Calculated properties

HSE06//r2SCAN+rVV10 gives the reaction 1/2 H2(g) → H(surface) on 4H-SiC(0001), with one H on each top Si atom, after adsorbing 6.1 H per nm² (0.98 nm² cell) (remark: r2SCAN+rVV10 missed its lab check on metals; a rebuilt layer, which a real surface needn't reach; on the hexagonally stacked one of this polytype's two terraces) an integral reaction energy at this coverage, averaged from zero coverage of 0.19 eV and a mean reaction energy between 4.1 nm⁻² and this coverage of -0.26 eV. ωB97X-D3(BJ) predicts that gaseous Cu(N2)⁺ (singlet, cation of: (dinitrogen)copper) has a ZPE correction of 0.201 eV. BEEF-vdW on rev-vdW-DF2 geometries predicts that an ordered monolayer of the thiol C11H25NS (R-SH → RS* + ½ H2, R = 11-aminoundecyl) on clean Cu(111) single-crystal surface (Γ = 5.21 molecules nm⁻², 2/cell) (remark: not checked against measurements) has a Φ_bare of 4.99 eV. PBEsol on r2SCAN geometries predicts that an excess Cu atom in BPSG with B:P:Si = 3:2:14 (+1 charge state, average over supercells) (remark: not checked against measurements; the glass is a bond-switching model; a lower path may be missing) has a barrier for 10 Å migration out of its deepest site of 1.66 eV. DFT-r2SCAN predicts that Si on Hf's site next to interstitial H in monoclinic HfO2 (P21/c) (in its lowest form at each charge) (remark: not checked against measurements) has a relaxation volume for q = +1, EF at the VBM of 3.8 Å³, a ΔV_rel (q = +1, EF = EC) of 4.7 Å³, a change in formation energy per unit tensile biaxial strain in the (001) plane for charge state +1 with the Fermi level at the valence band maximum of 85 meV/% and a strain coefficient of the formation energy for uniaxial stress along [100], tension positive, charge state q = +1, EF = VBM of 77 meV/%. binary-encounter-Bethe (BEB) theory on Hartree-Fock orbitals with an ωB97M-V threshold gives gaseous WMe6 (name: hexamethyltungsten) (remark: not checked against measurements; Hartree-Fock's electronic state may differ from DFT's) a total ionisation cross section σ_ion for 70 eV electrons of 23.4 Å², a total ionisation cross section σ_ion for 100 eV electrons of 22.6 Å², a total ionisation cross section σ_ion for 200 eV electrons of 17.7 Å², a total ionisation cross section σ_ion for 500 eV electrons of 10.3 Å² and a total ionisation cross section σ_ion for 1000 eV electrons of 6.23 Å². rev-vdW-DF2 gives the SiH adlayer on the Si-terminated CoSi2(111) surface (1.12 nm² surface supercell) a work function of the adsorbate-covered surface at 8.1 per nm² of 4.23 eV, an average Bader charge per adsorbate at a coverage of 8.1 nm⁻² of 0.06 e, a work function of the adsorbate-covered surface at 9.0 per nm² of 4.22 eV, an average Bader charge per adsorbate at a coverage of 9.0 nm⁻² of 0.06 e, a work function of the adsorbate-covered surface at 9.9 per nm² of 4.32 eV and an average Bader charge per adsorbate at a coverage of 9.9 nm⁻² of 0.05 e. r2SCAN ΔSCF on HSE06 geometries gives a Si atom (bonded to 3 O at 1.61 to 1.63 Å and 1 Si at 2.32 Å; 0.5 Å into the Si from the interface) in a stack of SiO2 on Si(001) under 1.5% biaxial compression (remark: atoms' shifts narrowly missed their lab check; one small model of the interface; the frozen core made Si's shifts 12% too large in test molecules) a Si 2p BE shift (reference: mean Si⁰ peak position inside the Si layer) of 2.30 eV. rev-vdW-DF2 gives the fragmentation of adsorbed RuH(PF3) into RuH and PF3 adspecies on Al-terminated RuAl(100) a length of the breaking Ru-P bond in the transition state of 3.64 Å, a modulus of the imaginary harmonic frequency of the transition structure on a rigid slab of 50 1/cm, a Bader charge on the adsorbate in the transition state (net) of -2.17 e and a ZPE correction to Ea,fwd of -0.05 eV. HSE06-D3(BJ)//r2SCAN+rVV10 gives the etch step (*Si)2(*SiF)SiF + HF(g) → (*Si)2SiF2 + *SiHF (HF breaking the Si-Si dimer bond; doped with As; As in place of a subsurface Si, two bonds from the site) on Si(100)-(2×1):F with one F per dimer atom (1.18 nm² supercell) (remark: not checked against measurements; a state is metallic, and so sensitive to the k-mesh; its electronic state is in doubt) a pre-reaction adsorption energy (negative = favorable) of -0.32 eV. harmonic transition-state theory on RPBE//rev-vdW-DF2 gives the reaction SiN(C(CH3)(NCH(CH3)2))(CH(CH3)2)* → iPr-amd* + Si* on Si-terminated NiSi2(111) (iPr-amd: N,N'-diisopropylacetamidinate) a base-10 logarithm of the forward reaction rate constant in s⁻¹ at 200 °C of 2.7, a base-10 logarithm of the forward reaction rate constant in s⁻¹ at 300 °C of 4.7, a base-10 logarithm of the forward reaction rate constant in s⁻¹ at 400 °C of 6.0 and a log10 kb (s⁻¹ per site, unit coverages) at 300 °C of 2.1. PBE0-D3(BJ)//ωB97X-D3(BJ) predicts that gaseous ReOF3 (name: trifluorooxorhenium) (remark: not checked against measurements) has a vertical ionization energy of 10.40 eV, an IE_ad of 9.64 eV, a vertical electron affinity EA_v of 1.95 eV, an electron affinity (adiabatic) of 2.81 eV and a first VDE of the corresponding monoanion of 3.47 eV. DFT-r2SCAN predicts that the fcc Rh(111) / δ-Ni2Si(010) junction (from bottom to top, interface supercell of 11:2 surface cells, strain no more than 1.7%, close-packed rows 1° off those of the crystal before) (remark: an idealized interface) has an areal Bader charge density of the bottom Rh of -3.1 e/nm² and a Q_Bader/A of the upper Ni2Si of 3.1 e/nm². ωB97M-V/C-PCM//B3LYP-D4 predicts that the aqueous cleavage of the Si-O bond of SiF3-OSO2OH (a cluster model of SiO2 in sulfuric acid) by F⁻ (3 additional explicit water molecules, 1 M etchant, associative pathway, not the lowest path found) (remark: this method missed its lab check) has a Gibbs free energy of activation ΔG‡ at 25 °C for the greatest climb from the reactants or any previously reached minimum of 19.6 kJ mol⁻¹. DFT (LDA) gives monoclinic P21/c ZrO2 with 6.25% Sn substitution on the cation sublattice and 3.12% uncompensated vacancies on the O sublattice (fully relaxed Zr30Sn2O62 supercell, one special quasi-random structure) (remark: not checked against measurements) a mean static relative permittivity at constant strain of 20.9, an average high-frequency dielectric constant ε∞ of 5.57, a smallest principal static relative permittivity, strain-clamped of 17.4, a middle eigenvalue of the static dielectric tensor at fixed strain of 21.7 and a highest principal component of the static clamped-strain permittivity of 23.7. transition-state theory on optB88-vdW//r2SCAN+rVV10 gives the reaction CoCp(CO)2 → Co(C5H5)(CO)* + CO* (CoCp(CO)2 = dicarbonyl(cyclopentadienyl)cobalt) at a full inhibitor layer of (dimethylamino)trimethylsilane (bound by SiMe3(NMe2) → SiC5H14N* + ½ H2; 1.9 per nm²) on clean (0001) facet of Ru (1.57 nm² supercell, gas pressure 10 Pa) (remark: not checked against measurements; from a constrained structure, not a true saddle; the inhibitors move aside, over an unknown barrier; the top may be a constrained point on the way into the layer; with estimated vibrations) a base-10 logarithm of the unimolecular rate constant from the adsorbed state in s⁻¹ at 250 °C of 2.8. r2SCAN ΔSCF gives a Zn atom (neighbours O at 1.90, 1.91 and 2.03 Å; H at 1.80 Å; nearest metal Ga at 3.07 Å; 1.8 Å from the defect) at an O vacancy holding one H (charge +1; as H on metal; the missing O was bonded to 1 In, 1 Ga and 1 Zn; nearest metals Zn at 1.9 Å, Ga at 2.0 Å, In at 2.2 Å, Ga at 2.6 Å and Ga at 2.9 Å) in amorphous InGaZnO4 (a-InGaZnO4) (remark: not checked against measurements; a learned potential made the glass; without the cell's charged background, about 0.2 eV higher per unit of positive charge) a Zn 2p core-level shift (CLS) from the mean Zn binding energy in the pristine film of 0.24 eV. scalar-relativistic r2SCAN predicts that the Al–Rh pair (neutral atoms, isolated) (b = 0 trajectory on the lowest electronic state found, as a function of relative translational energy) (remark: not checked against measurements) has a turning-point distance for a collision energy of 1 eV of 1.639 Å, a turning-point distance for a collision energy of 3 eV of 1.567 Å, a turning-point distance for a collision energy of 10 eV of 1.419 Å, a turning-point distance for a collision energy of 30 eV of 1.227 Å, a turning-point distance for a collision energy of 100 eV of 0.988 Å and a turning-point distance for a collision energy of 300 eV of 0.751 Å. transition-state theory on ωB97M-V//r2SCAN+rVV10 gives tricarbonyl(cycloheptatriene)molybdenum adsorbed on a full inhibitor layer of bis(dimethylamino)dimethylsilane (bound by SiMe2(NMe2)2 + H* → SiC4H12N* + C2H7N; 1.8 per nm²) on amorphous Al2O3 surface with an OH density of 7.2 nm⁻² (1.11 nm² supercell, gas pressure 10 Pa) (remark: not checked against measurements; one patch of a glass that a learned potential made; the slab has a lower form; with estimated vibrations) a lg θeq for molecular adsorption at 250 °C, with no reactions considered of -7.7. rev-vdW-DF2 predicts that CH3NHCHCH2* → CH3NHCHCH* + H* on Co/Si-terminated CoSi(100) (remark: not checked against measurements) has a ΔrE for separately adsorbed species of 0.55 eV. optB88-vdW//rev-vdW-DF2 predicts that the reaction Ni(acac)2(g) + 5 AlH3(N(CH3)3)(g) → NiAl3(s) + 2 AlH2(acac)(g) + 5 N(CH3)3(g) + 11/2 H2(g) (acac: acetylacetonate) (remark: this method missed its lab check, putting depositions too far uphill) has an electronic reaction energy ΔEr of -3.60 eV, a thermodynamic driving force as ΔG of reaction at 200 °C, each gas at 1 bar of -7.81 eV, a thermodynamic driving force as ΔG of reaction at 300 °C, each gas at 1 bar of -8.62 eV and a thermodynamic driving force as ΔG of reaction at 400 °C, each gas at 1 bar of -9.43 eV. ωB97X-D3(BJ) gives gaseous CH3CF2 (name: 1,1-difluoroethyl radical) a net charge on each F atom from Hirshfeld population analysis of -0.08 e, a Hirshfeld charge of the C atom with no attached H of 0.10 e, a net charge on the CH3 group from Hirshfeld population analysis of 0.07 e, a Hirshfeld atomic spin population of each F of 0.11, a net Hirshfeld spin on the carbon centre with no bonded hydrogen neighbours of 0.67 and a Hirshfeld spin density on the CH3 group of 0.12. rev-vdW-DF2 predicts that atomic chlorine overlayer on the molybdenum (321) surface (1.11 nm² surface supercell) has a work function of the adsorbate-covered surface at 12.6 per nm² of 5.29 eV, an average Bader charge per adsorbate at a coverage of 12.6 nm⁻² of -0.51 e, a work function of the adsorbate-covered surface at 13.5 per nm² of 5.68 eV and an average Bader charge per adsorbate at a coverage of 13.5 nm⁻² of -0.49 e. r2SCAN+rVV10 predicts that a Sr_Sn center in tetragonal SnO has a strontium Bader net charge at a total defect charge of 0 of 1.54 e.